{"compound": "the gas-phase dissociation Hf(NMe2)3(OMe)⁺ → Hf(NMe2)2(OMe)⁺ + NMe2", "method": "ωB97M-V//ωB97X-D3(BJ)", "remark": "not checked against measurements", "dissociation energy at 0 K [eV]": 2.52}